According to r²SCAN, orthorhombic Ge1 Sc2 Se1 Te3 (space group Imm2) has a reciprocal of the direction-averaged inverse hole effective mass of 0.417 m₀.

According to GGA-PBEsol, trigonal C4 Pb1 Si3 (space group P3m1) has a reciprocal of the direction-averaged inverse hole effective mass of 0.586 m₀, a modulus of rigidity (Hill average) of 130.3 GPa, a Young's modulus (Voigt–Reuss–Hill average) of 315.2 GPa, a C$_{11}$ of 371.3 GPa and a C$_{12}$ of 96.12 GPa.

At the GGA-PBE level, orthorhombic O6 Sr2 Ti1 Zr1 (space group Amm2) (fixed Ba$_{2}$ZrTiO$_{6}$ cell) shows a reciprocal of the direction-averaged inverse hole effective mass of 1.624 m₀.

According to MS2, cubic C1 Ge1 O4 (space group F-43m) (remark: doubtful) has a reciprocal of the direction-averaged inverse hole effective mass of 1.964 m₀.